Computed values

Calculations on the trigonal Hf3TaWSi3N(11-21) surface [#162] with r2SCAN meta-GGA yield a γ_surf of 2.45 J/m2.